Crystal, Space group, Case, Method, Remark, Result
SnZrSe4, I-4, -, DFT-r2SCAN, -, "lowest optical phonon frequency at Γ (imaginary shown as negative) 43.85 cm-1; mean phonon thermal conductivity κ_ph at a temperature of 300 K 0.665 W/(m K); phonon thermal conductivity perpendicular to the c-axis at room temperature 0.573 W/(m K); phonon thermal conductivity along the c-axis at room temperature 0.849 W/(m K); isotopically pure lattice thermal conductivity κ_pure at room temperature, averaged over x, y and z 0.669 W/(m K)"
L12 Pt3In, -, -, DFT-r2SCAN, -, lowest optical phonon frequency at Γ (imaginary shown as negative) 99.00 cm-1; electron-phonon coupling constant λ 0.434; electron MFP at room temperature 5.458 nm
tetragonal VIr, -, +1% biaxial strain in the (100) plane, MACE-MPA-0 (machine-learned potential), -, lowest optical phonon frequency at Γ (imaginary shown as negative) 90.66 cm-1
Ca2AlTaO6, Fm-3m, -, SG4, -, directional harmonic mean hole mass ⟨1/m_h*⟩⁻¹ 1.126 m_0; polycrystalline shear modulus in the Voigt-Reuss-Hill approximation 109.8 GPa; E_VRH 275.7 GPa; elastic constant C11 347.3 GPa; elastic constant C12 108.2 GPa
FrPtCl6, R-3m, -, DFT-r2SCAN, -, bulk modulus K 13 GPa
BaZnCu, P-6m2, -, r2SCAN+D3(BJ)-ATM, -, density of states within about 0.2 eV of the Fermi energy 0.655 states/eV per atom; Fermi-surface average of v_F 5.333 10⁵ m/s; intraband plasma frequency ω_p (isotropic average) 4.909 eV; Drude ħω_p (ab-plane component) 5.276 eV; free-carrier plasma energy in the c direction 4.076 eV; orientation-averaged ρλ product 13.67 10⁻¹⁶ Ω m²
La4Y4BiSb3, I4mm, -, DFT-PBEsol, -, volume per atom 30.4 Å³/atom
V3Si5Ge, C2, -, DFT-r2SCAN, -, volume per atom 12.8 Å³/atom
Cu2CdPbSTe3, Cm, -, AM05, -, density of states within about 0.2 eV of the Fermi energy 0.276 states/eV per atom
Pd4Pt2Ge3, Amm2, -, DFT-PBEsol, -, ΔH_f -0.54 eV per atom
TaTi2Mo9, Immm, -, EAM (force field), -, bulk modulus K 220 GPa
ordered InPSTe1.5Se1.5, P1, -, DFT-r2SCAN, doubtful, static relative permittivity 10.7
RbIrTe2, P-3m1, -, DFT-PBEsol, without LO-TO splitting, highest-frequency Γ mode without LO–TO splitting 183 cm-1
ordered HfSe1.5Te0.5, P3m1, -, r2SCAN+D3(BJ), without LO-TO splitting, highest-frequency Γ mode without LO–TO splitting 223 cm-1
IrRhIn2, Pmmm, -, LDA (VWN), -, density of states within about 0.2 eV of the Fermi energy 0.323 states/eV per atom; Fermi-surface average of v_F 6.386 10⁵ m/s
Mn3FeAu2C2, Pm, -, PET-OMat-S (machine-learned potential), -, ΔH_f -0.04 eV per atom
TiTaW6, Amm2, -, vdW-DF, -, density of states within about 0.2 eV of the Fermi energy 0.567 states/eV per atom
ordered Sc3ZnAl1.5In0.5, I4mm, -, DFT (LDA), doubtful: it includes the strain energy of another functional's geometry, formation energy referenced to the P4/mmm phases of Sc3ZnAl2 and Sc3ZnIn2 6.702 meV per atom
Si5Ge, P21, -, DFT-r2SCAN, -, static relative permittivity 19.9
Ag3TaS2Te2, C2, -, PET-OMat-S (machine-learned potential), -, bulk modulus K 42 GPa
Zr2Ag3Ge, Pmm2, -, r2SCAN+SOC, -, ΔH_f -0.19 eV per atom
Pt2NiAl, P4/mmm, -, DFT-PBEsol, -, ΔH_f -0.68 eV per atom
YPdAgGe2, I-4m2, -, DFT-PBEsol, -, ΔH_f -0.64 eV per atom
Mg3In2O6, R3m, -, DFT-r2SCAN, -, ΔH_f -2.33 eV per atom
Er3InO, Pm-3m, -, DFT-PBEsol, -, unit cell dimension a 4.730 Å; mass density 9.925 g/cm3; mean nearest-neighbour distance 2.561 Å
ordered Ge0.25Si0.75, C2/m, -, DFT-HSE06, -, average nearest-neighbor distance around Ge (CN = 4) 2.405 Å
AgTl3As2Se2, P-4m2, -, DFT-PBEsol, doubtful: two programs disagree under PBEsol, "mean phonon thermal conductivity κ_ph at a temperature of 300 K 2.506 W/(m K); phonon thermal conductivity perpendicular to the c-axis at room temperature 2.764 W/(m K); phonon thermal conductivity along the c-axis at room temperature 1.988 W/(m K); isotopically pure lattice thermal conductivity κ_pure at room temperature, averaged over x, y and z 2.512 W/(m K)"
dinickel boride (Ni2B), I4/mcm, "+2% biaxial strain in the (001) plane, other dimensions held", PET-MAD-S 1.6 (machine-learned potential), -, lowest optical phonon frequency at Γ (imaginary shown as negative) 121.9 cm-1
Ti6O, P-31m, "+2% uniaxial strain along [11-20], other dimensions held", GFN1-xTB (tight binding), without LO-TO splitting, highest-frequency Γ mode without LO–TO splitting 309 cm-1
Mn2Co3Al, Cmmm, +0.75% biaxial strain in the (100) plane, r2SCAN+rVV10, -, density of states within about 0.2 eV of the Fermi energy 0.430 states/eV per atom; spin polarization near the Fermi level 57.12 %; largest local spin magnetic moment μ_spin 3.006 Bohr magnetons; energy difference ΔE with respect to the unstrained lattice 1.810 meV per atom; average in-plane stress (σ_xx + σ_yy)/2 (tensile > 0) 3.240 GPa
nitrogen (N), P-1, at 2 GPa, HSE06+D3, -, lowest optical phonon frequency at Γ (imaginary shown as negative) 86.91 cm-1
LaScSe2, R3m, -, PET-MAD-S 1.6 (machine-learned potential), -, volume per atom 24.5 Å³/atom